First-principles data

According to r2SCAN meta-GGA, a vacancy of Si next to interstitial H in 3C-SiC in F-43m (3C polytype, charge -1, C3v symmetry, local vibrational mode: the highest of 2, mainly a stretch of C-H) has a kinetic energy distribution (KED) fraction for the H atom in the defect of 0.93, a fractional contribution to the mode kinetic energy from a C neighbour 1.10 Å away from the H of the defect of 0.07 and an angle between ⟨111⟩ and the displacement of the defect H atom of 0 deg.
At the r2SCAN meta-GGA level, selenium-site chlorine neighboring hydrogen in an interstitial position in ZnSe (zinc selenide) (charge 0, C2v symmetry, local vibrational mode: the highest of 4, an asymmetric Zn-H-Zn stretch) shows a kinetic energy distribution (KED) fraction for the H atom in the defect of 0.99 and an angle between ⟨110⟩ and the displacement of the defect H atom of 0 deg.
According to r2SCAN meta-GGA, indium-site magnesium neighboring indium-site silicon in bixbyite indium oxide in Ia-3 (charge 0, C1 symmetry, local vibrational mode: the 5th highest of 6 found about its light atoms, mostly of atoms other than the defect's Si and Mg, in a phonon gap) (remark: the structure may be metastable in r2SCAN; further local modes may be missing; may lie within the host's longitudinal optical band) has a fractional contribution to the mode's kinetic energy from the larger contributor of 2 oxygen atoms 1.69 Å from the defect's silicon of 0.04, a kinetic energy distribution (KED) fraction for the more weakly contributing of 2 O atoms located 1.69 Å from the defect Si of 0.03 and a normalized kinetic energy distribution (KED) weight in the mode for a neighboring O atom 2.15 Å away from the defect's Mg of 0.03.
At the r2SCAN meta-GGA level, aluminum-site boron neighboring interstitial nitrogen in AlN (aluminum nitride) (charge +3, Cs symmetry, local vibrational mode: the 4th highest of 5) (remark: the structure may be metastable in r2SCAN) shows a kinetic energy distribution (KED) fraction for the B atom in the defect of 0.37, a mode kinetic energy fraction on N at 1.35 Å from the defect's N of 0.19, a fractional contribution to the mode's kinetic energy from the larger contributor of 2 nitrogen atoms 1.45 Å from the defect's boron of 0.12, a kinetic energy distribution (KED) fraction for the more weakly contributing of 2 N atoms located 1.45 Å from the defect B of 0.12, a kinetic energy distribution (KED) fraction for the N atom in the defect of 0.10 and a mode kinetic energy fraction on N at 1.30 Å from the defect's N of 0.04.
At the r2SCAN meta-GGA level, phosphorus-site nitrogen neighboring phosphorus-site oxygen in InP (indium phosphide) (charge +1, Cs symmetry, local vibrational mode: the 2nd highest of 6) (remark: the structure may be metastable in r2SCAN) shows a kinetic energy distribution (KED) fraction for the N atom in the defect of 0.94 and an angle between ⟨110⟩ and the displacement of the defect N atom of 0 deg.